Simulation summary

Ca<sub>2</sub>NNiPd (P4/mmm)
functional: r²SCAN
volume per atom: 17.5 Å3/atom

Al<sub>12</sub>Ca<sub>2</sub>Cu<sub>5</sub> (R-3m)
functional: r²SCAN
volume per atom: 16.2 Å3/atom